According to MACE-MPA-0 (machine-learned potential), Cr2CaB6 (space group Immm) has a bulk modulus K of 231 GPa. At the SevenNet-0 (machine-learned potential) level, Sn2SbSe4 (space group Fdd2) shows a bulk modulus K of 29 GPa. According to GGA-PBEsol, AlIrSc2 (space group P4/mmm) has a bulk modulus K of 115 GPa. According to Stillinger-Weber (force field), ordered ZnS0.8Te0.2 (space group I-4) has a bulk modulus K of 78 GPa. At the GGA-PBEsol level, Cd3SbBr3 (space group Pm-3m) shows a bulk modulus K of 47 GPa. At the GGA-PBEsol level, Al5Fe6Mn (space group Cmmm) shows a bulk modulus K of 196 GPa. At the PET-MAD-S 1.6 (machine-learned potential) level, Li2KCs3Sb2 (space group Pm) shows a bulk modulus K of 13 GPa. According to GGA-PBEsol, ordered Ta0.75Nb0.25Au2 (space group Immm) has a bulk modulus K of 215 GPa. At the GFN1-xTB (tight binding) level, Bi4InTe7 (space group P-3m1) shows a bulk modulus K of 75 GPa. According to MACE-MPA-0 (machine-learned potential), AlCrZrC (space group P-6m2) has a bulk modulus K of 155 GPa. According to HSE, Cd2SiGeP3As (space group P1) has a bulk modulus K of 75 GPa. At the GGA-PBEsol level, HfCa6Se8 (space group Fm-3m) shows a bulk modulus K of 46 GPa. According to SevenNet-l3i5 (machine-learned potential), Ca4Cu (space group P-421c) has a bulk modulus K of 21 GPa. At the GGA-PBEsol level, Y3Si4 (space group Cmcm) shows a bulk modulus K of 84 GPa. According to GGA-PBEsol, AgKF6 (space group R-3m) has a bulk modulus K of 17 GPa. At the PET-MAD-S 1.6 (machine-learned potential) level, Ru5Zr4Sc (space group P4/mmm) shows a bulk modulus K of 139 GPa.